PdAu6 (P4/mmm), neutral Pd vacancy, 28-atom cell, Au-rich | DFT-r2SCAN | defect formation energy 0.87 eV